HSE06 predicts that a neutral Cu vacancy (site 1 of 5) in ScZrCu10 [Pmmm] (24-atom cell) has a density of states within about 0.4 eV of the Fermi level of 0.465 states/eV per atom.